compound, space group, system, theory, remark, result
MoPt3Pd3, P63/m, "(0001) surface, 11.2 Å film", vdW-DF-cx, doubtful: it includes the strain energy of another functional's geometry, surface energy γ 2.20 J/m^2
ThFeH6, #166, "neutral V_Th, supercell of 32 atoms", DFT (PBEsol), -, calculated max. energy gap near EF 0.533 eV; calculated occupied-unoccupied gap 0.533 eV
Ti4HfGe3, #140, -, r2SCAN meta-GGA, -, "near-Fermi-level density of states (DOS, window half-width ≈ 0.4 eV) 0.765 states/eV per atom"
Rh8Cu(110) slab, #139, 16.9 Å thin film, HSE06 hybrid DFT, doubtful: it includes the strain energy of another functional's geometry, surface energy γ 2.46 J/m^2